DFT results

1. Ag3Cs2RbSb2 (R-3m, rhombohedral): HSE06 with spin-orbit coupling minimum direct gap minus fundamental gap from HSE06 with spin-orbit coupling 0.24 eV, HSE06 band gap reduction due to spin-orbit coupling 0.03 eV
2. AcSI (R-3m): HSE06 with spin-orbit coupling minimum direct gap minus fundamental gap from HSE06 with spin-orbit coupling 0.27 eV, HSE06 band gap reduction due to spin-orbit coupling 0.11 eV
3. TlCuThSe3 (Cmcm): HSE06 with spin-orbit coupling minimum direct gap minus fundamental gap from HSE06 with spin-orbit coupling 0.10 eV, HSE06 band gap reduction due to spin-orbit coupling 0.05 eV
4. CaLu2Ag2S5 (Cm): HSE06 with spin-orbit coupling minimum direct gap minus fundamental gap from HSE06 with spin-orbit coupling 0.10 eV, HSE06 band gap reduction due to spin-orbit coupling 0.02 eV
5. Ba2CdWO6 (R-3): HSE06 with spin-orbit coupling minimum direct gap minus fundamental gap from HSE06 with spin-orbit coupling 0.17 eV, HSE06 band gap reduction due to spin-orbit coupling 0.11 eV
6. half-Heusler CoGeNb: HSE06 with spin-orbit coupling minimum direct gap minus fundamental gap from HSE06 with spin-orbit coupling 0.29 eV, HSE06 band gap reduction due to spin-orbit coupling 0.03 eV
7. Ag2Br6Pd (C2/m, monoclinic): HSE06 with spin-orbit coupling minimum direct gap minus fundamental gap from HSE06 with spin-orbit coupling 0.23 eV, HSE06 band gap reduction due to spin-orbit coupling 0.01 eV
8. GaAl3As4 (P-4m2): HSE06 with spin-orbit coupling minimum direct gap minus fundamental gap from HSE06 with spin-orbit coupling 0.01 eV, HSE06 band gap reduction due to spin-orbit coupling 0.11 eV